Computed values

Formula; Space group; System; Functional; min. optical phonon freq. at Γ (imag. as negative) [cm^-1]
Hg2SeTe; P3m1; +3% uniaxial strain along [11-20]; rev-vdW-DF2; 17.31